Simulation summary

With r2SCAN, we obtain for monoclinic Cu₂CdGeS₃Te [Cm, monoclinic] a hole mass (harmonic mean over directions) of 0.331 m_e. Calculations on a niobium substitutional on bismuth in rhombohedral BiFeO₃ (substituted fraction x = 1/8) with r2SCAN+rVV10 (remark: doubtful: it includes the strain energy of another functional's geometry) yield a substitution energy of -2.31 eV. With HSE06, we obtain for rhombohedral ordered In₀.₅Ga₀.₅O [R3̄m, rhombohedral] a volume of 12.6 Å³ per atom. Calculations on a (110) slab of monoclinic PtNiSb₄ [P2/m, monoclinic] (6.3 Å slab) with WC (remark: doubtful: it includes the strain energy of another functional's geometry) yield a surface energy of 0.79 J/m². With rVV10, we obtain for a neutral titanium vacancy in trigonal Zr₂TiS₆ [P3̄m1, trigonal] (36 atoms per supercell, pure elements as reference) a formation energy of 6.92 eV. Calculations on Cs3KRb2S6 [Imm2] with optB88-vdW (remark: doubtful: it includes the strain energy of another functional's geometry) yield a formation energy of -1.13 eV per atom. With HSE06+D3(BJ), we obtain for trigonal TaPt₂S₂Se₄ [P3m1, trigonal] a density of states within about 0.4 eV of the Fermi level of 0.182 states/eV per atom. Calculations on tetragonal Y₂CuZnAs₂O₂ [P4̄m2, tetragonal] with PBEsol yield a density of states within about 0.4 eV of the Fermi level of 0.209 states/eV per atom.